First-principles data

TASK run on TiMo2TaS8 (P-6m2), +1.6% uniaxial strain along [1-100] finished: density of states within about 0.4 eV of the Fermi level = 0.274 states/eV per atom
HSE06 run on Y2Sc2InN5 (Imm2) finished: calculated band gap = 1.7 eV
PET-OMat-S (machine-learned potential) run on ScPt₅In₂ (I4/mmm) finished: formation energy = -0.7 eV/atom
HSE06 run on Mn₂Ga₂AlIn (Pmm2), Pmm2 chemical order, 100% hetero-pairs finished: density of states within about 0.4 eV of the Fermi level = 0.321 states/eV per atom, spin polarisation near the Fermi level = -4.88 %, largest spin moment on one atom = 3.410 μB